r²SCAN+rVV10 run on (101) surface of α-cristobalite SiO2 with 4.9 Q³ silanols/nm², band of the O-H stretch of weakly hydrogen-bonded OH bonded to In and Si (one mode per cell) at the reacting site before the step In-O-H* + HfCl4 → In-O-HfCl3* + HCl (earlier: InMe3 binds at O-H and loses Me as CH4, then H2O replaces the grafted group's Me with OH, releasing CH4 (twice)), 1.6 nm² supercell (remark: not checked against measurements) finished: out-of-plane IR intensity per cell = 1.2 km/mol
r²SCAN+rVV10 run on clean silicon (111)-2×2 with adatoms, band of the Si-Si stretch of SiH bonded to two Cl and Si (mixed with the symmetric Si-Cl stretch of Cl bonded to Si; motion of the slab's own bonds; one mode per cell) at the reacting site after the step SiH2Cl2(g) → SiHCl2* + H* (at an adatom and the nearest rest atom (bare Si and bare Si)), 1.5 nm² supercell (remark: not checked against measurements; the product may have lower forms; less sure, as it couples to atoms that were held) finished: out-of-plane IR intensity per cell = 15 km/mol